Computed values

According to DFT-PBEsol, trigonal Ba$_8$CaSe$_3$Te$_6$ in P31m has a mean electron mass of 0.36 electron masses. According to DFT (LDA), the (11-20) surface of VMo2CrN4 in P-6m2 (4.1 Å film) has a work function of 4.58 eV. At the HSE06+D3(BJ) level, a freestanding sheet of rhombohedral Ti$_2$SbTe$_2$ in R$\bar{3}$m (1L) shows a computed band gap of 0.00 eV. According to DFT (LDA), Al substituting for Si in Sc4SiAsS2 in P2/m (1 in 4) (remark: doubtful: it includes the strain energy of another functional's geometry) has a substitution energy of 1.55 eV. According to DFT-PBEsol, a (100)-cut slab of WPd$_3$ (~9 Å slab cut parallel to {0001} of the hexagonal parent structure, with Au occupying the outermost Pd sites) has a work function of 5.22 eV. At the DFT-HSE06 level, triclinic ordered LiGaSTe$_{0.25}$Se$_{0.75}$ in P1 shows an energy of mixing from LiGaSTe and LiGaSSe in the Cc structure of 4.978 meV/atom. According to vdW-DF-cx, Re substituting for Si (site 3 of 3) in HP2-SiS2 in P21/c (1 in 12) has a net spin moment of the cell of 1 μB and a largest spin moment on one atom of 0.619 μB. According to DFT (LDA), the (11-20) surface of In2AlN3 in P-3m1 (9.4 Å film) (remark: doubtful: it includes the strain energy of another functional's geometry) has a surface energy of 1.80 J/m².